{"formula": "ordered CdS0.5Te0.5", "sg": "P-4m2", "case": "(110) biaxial strain, ε = +0.5%", "xc": "Stillinger-Weber (force field)", "lowest optical phonon frequency at Γ (imaginary shown as negative) [1/cm]": 100.9}